Calculated properties

Crystal, Case, Functional, Remark, Result
hydroxylated monoclinic HfO2(-111) (2.3 terminal and 2.3 bridging OH per nm²) with OH replaced by F at 3.1 per nm², "recoil ejection of HfF2 from the surface, outward-normal kick to the whole HfF2 group incl. shared ligands, 5 Hf-O and 1 F-Hf bonds to the surface, Hf 1.85 Å below the highest atom, 1.31 nm² cell, 0 K", HSE06 on r2SCAN geometries, not checked against measurements, "unrelaxed binding energy of HfF2 (cost of removal as a neutral unit, all atoms fixed) 17.98 eV"
"bromine-modified silicon (100) (starting surface: clean, p(2×2) asymmetric dimers, amount added: 3.4 atoms/nm²)", "recoil ejection of Br from the surface, momentum imparted along the outward normal to the topmost atom, Br, held to the surface by 1 Br-Si bond, 1.18 nm² surface cell at 0 K", HSE06 on r2SCAN geometries, the same calculation in r2SCAN missed its lab check on differences between elements' cohesive energies, neutral Br removal energy at frozen geometry 3.56 eV
pristine Al(100) after an uptake of 6.3 Cl atoms nm⁻², "recoil ejection of AlCl2 from the surface, AlCl2 recoiling as a unit along the outward normal, bound to the surface by 2 Al–Cl bonds, its Al initially 1.81 Å below the uppermost atom, 1.27 nm² supercell at 0 K", RPBE on r2SCAN geometries, the same calculation in r2SCAN missed its lab check on differences between elements' cohesive energies, "unrelaxed binding energy of AlCl2 (cost of removal as a neutral unit, all atoms fixed) 2.41 eV"